Computed values

| compound | symmetry | case | functional | mean atomic volume [Å³/atom] |
|---|---|---|---|---|
| TaSiC2 | No. 160 | - | PBEsol | 12.2 |
| ordered Si0.25Ge0.75 | No. 115 | -2% biaxial strain in the (001) plane | Tersoff (force field) | 21.4 |